CaBeO2 (space group No. 122) | DFT (r2SCAN) | volume 10.1 Å³/atom
Mg3MnO4 (space group No. 221), temperature: 300 | r2SCAN+U | share of the heat-carrying phonons' scattering that is by four-phonon collisions at 300 K by the Boltzmann equation in r2SCAN+U 8.0 % | free path beyond which half of the heat is carried at 300 K by the Boltzmann equation in r2SCAN+U 103.6 nm
ordered In0.25Ga0.75N (space group No. 215) | r2SCAN+rVV10 | density 6.43 g/cm³ | energy above competing phases 53 meV/atom | cohesive energy 4.38 eV/atom
ErMnCo (space group No. 74) | DFT (r2SCAN) | density 9.47 g/cm³ | energy above competing phases 41 meV/atom | states at Fermi level 0.65 per eV per atom
ZnSb2 (space group No. 15) | DFT (r2SCAN) | formation energy -0.09 eV/atom
Ag3Au3In (space group No. 146) | DFT (r2SCAN) | root-mean-square Fermi velocity 11.72 10⁵ m/s
Sc2Ni2SnTe (space group P-4m2), (110) surface, no spin | r2SCAN+rVV10 | surface energy 1.69 J/m2
Ba2LaGaTe3Se2 (space group Ima2) | Meep, on r2SCAN with the gap of HSE06 | wire-grid extinction ratio at 248 nm 42.5 dB | wire-grid transmittance at 248 nm 41 %
Ca3Al2Si3S12 (space group No. 230) | DFT (r2SCAN) | bulk modulus 73 GPa
Cu4CdSn (space group No. 187) | G0W0 from r2SCAN | lifetime of electrons at 2 eV by G0W0 20.0 fs | inelastic mean free path of electrons at 2 eV by G0W0 21.9 nm | inelastic mean free path of electrons at 5 eV by G0W0 4.0 nm | lifetime of holes at 2 eV by G0W0 24.7 fs | inelastic mean free path of holes at 2 eV by G0W0 12.3 nm
(100)-oriented trifluorosulfonium tetrafluoroborate surface (space group No. 82) | r2SCAN+rVV10 (remark: perhaps lowered by a distortion) | surface energy 0.06 J/m2
barium nickelate (space group No. 185) | r2SCAN+U | formation energy -1.88 eV/atom
BiCdIn2O6 (space group R3) | DFT (r2SCAN) (remark: the magnetic order is undecided) | largest atomic moment 0.12 μB | magnetisation 0.06 T | size of the spin polarisation at Fermi level 63 %
Li3NiIr5Zn (space group Cm), (20-1) surface, no spin | DFT (PBEsol) | surface energy 1.85 J/m2
Ca4(O2)F6 (space group No. 12) | r2SCAN+rVV10 | bulk modulus 95 GPa
MgZn7Te8 (space group F-43m) | r2SCAN+rVV10 | volume 28.8 Å³/atom